## HfSe2, sheet
DFT (PBEsol) results
CBM effective mass: 0.32 m_e

## SrCaTi₂O₆ in P4mm
PW91 results
CBM effective mass: 0.61 m_e

## Sc₃InAl₂N₆ in C2, -3% uniaxial strain along [001], other dimensions held
DFT (r2SCAN) results
CBM effective mass: 0.48 m_e

## B3PSb2 in P3m1, +2% biaxial strain in the (0001) plane, other dimensions held
DFT-LDA results
CBM effective mass: 0.36 m_e

## Pb₂TiSnO₆ in P4/mmm
DFT (PBEsol) results
remark: doubtful
CBM effective mass: 0.70 m_e

## GaAlWO₆ in P-42₁m
SCAN results
CBM effective mass: 0.79 m_e

## Si₃Ge₃N₈ in Pm, +1% biaxial strain in the (001) plane
mBJ results
CBM effective mass: 0.38 m_e

## HfSi₃C₄ in P3m1
DFT (PBE) results
remark: doubtful
CBM effective mass: 0.83 m_e

## LaGd₃S₆ in P3m1
RPBE+U results
CBM effective mass: 0.57 m_e

## Hf₂TiO₆ in P-3m1, on the lattice of Hf2ZrO6
LDA (VWN) results
CBM effective mass: 2.20 m_e

## ScCl3, sheet, on the lattice of FeCl3
LDA+U results
CBM effective mass: 1.10 m_e

## AlInGa₂O₆ in P-3m1, -0.5% biaxial strain in the (0001) plane
DFT (PBEsol) results
CBM effective mass: 0.25 m_e